Simulation summary

BaSn2O3 [C2/c, No. 15] / r2SCAN meta-GGA (remark: without LO-TO splitting) / highest phonon wavenumber at q = 0 (without LO–TO splitting): 635 cm-1
LiMnPO4 [Cmcm] / r²SCAN+U / specific heat at constant volume at 298 K: 0.761 kJ/(kg K)
ScZn12 [I4/mmm, No. 139] / r2SCAN meta-GGA / free-carrier plasma frequency: 5.8 eV / root-mean-square Fermi velocity: 1.02 ×10⁶ m/s / D(EF) including both spins: 0.18 per eV per atom / EPC constant λ: 0.28 / transport electron-phonon coupling constant: 0.30 / energy below which phonons contribute 50% of the transport coupling constant λtr: 12 meV
Zn4SeS3 [P-43m], electrons / HSE06 + spin-orbit coupling / S (600 K, doping 1e+18 cm⁻³): -373 μV/K / S (600 K, doping 1e+19 cm⁻³): -186 μV/K / S (600 K, doping 1e+20 cm⁻³): -59 μV/K
ZnPdTeO6 [P-31c, No. 163], holes / r²SCAN + spin-orbit coupling / S (300 K, doping 1e+18 cm⁻³): 782 μV/K / S (300 K, doping 1e+19 cm⁻³): 583 μV/K / S (300 K, doping 1e+20 cm⁻³): 385 μV/K / S (300 K, doping 1e+21 cm⁻³): 190 μV/K
KErO2 [R-3m], at 300 K / r2SCAN meta-GGA / median group velocity vg of the heat carriers in the direction of maximum thermal conductivity: 2.4 km/s / median relaxation time of heat-carrying phonons along the highest-κ direction: 9.1 ps
Sc2(TeO3)3 [P21/c] / r2SCAN meta-GGA / E_form: -2.1 eV atom⁻¹
Cs3IO5 [Cmcm, No. 63], n-type carriers / r²SCAN + spin-orbit coupling / max. power factor/τ (T = 300 K): 3.1 ×10¹⁰ W/(m K² s) / max. power factor/τ (T = 600 K): 7.9 ×10¹⁰ W/(m K² s) / max. power factor/τ (T = 900 K): 13 ×10¹⁰ W/(m K² s)